Simulation summary

At the revTPSS level, Al₃AsSb₂ [P3m1] (ε_biax = -3% in the (101̄0) plane, all other strains zero) (remark: doubtful) shows an electron effective mass m* of 0.15 m0.
At the PBE level, beta-Y₂Si₂O₇ shows an electron effective mass m* of 0.52 m0.
According to GFN1-xTB (tight binding), W₄Se₇Te [Cm] (under uniaxial strain of +1.6% in the [010] direction, other dimensions fixed) (remark: doubtful) has an electron effective mass m* of 0.64 m0.
At the PBE level, HfZrC₂O₈ [I4̄m2] (3 GPa) shows an electron effective mass m* of 1.66 m0.
According to r2SCAN, Rb₆SbPTe₈ [Amm2] has an electron effective mass m* of 0.67 m0.
According to PBE, beta-Ge₃N₄ [P6₃/m] (ε_biax = -1.5% in the (0001) plane, all other strains zero) has an electron effective mass m* of 0.25 m0.
According to r2SCAN, HfSi₂O₆ [C2] has an electron effective mass m* of 0.53 m0.
According to PW91, Ca₂Mg₂OF₆ [Pmmn] has an electron effective mass m* of 0.52 m0.
At the PBE level, K₂LaLuS₄ [C2/m] (remark: doubtful) shows an electron effective mass m* of 0.66 m0.
According to LDA, Sc₂In₂AlN₅ [R3m] has an electron effective mass m* of 0.40 m0.
According to r2SCAN+rVV10, GeSb₂S₄ [R3m] (remark: doubtful: the gap is so narrow that the bands may be inverted) has an electron effective mass m* of 0.28 m0.
At the r2SCAN level, Sr₂HfTiO₆ [P4/mmm] (under uniaxial strain of -0.5% in the [100] direction) shows an electron effective mass m* of 0.69 m0.
According to PBE, TiSiO₄ [R3̄m] has an electron effective mass m* of 1.26 m0.
At the PBE+D3 level, thortveitite-type In2Ge2O7 [C2/m] (+1.2% biaxial strain in the (010) plane) shows an electron effective mass m* of 0.21 m0.
According to PBEsol+D3, Al₂PBr [R3m] has an electron effective mass m* of 0.37 m0.
At the PBE level, Hf₂ZrTiS₈ [P4̄2m] (2.5 GPa) (remark: doubtful) shows an electron effective mass m* of 0.62 m0.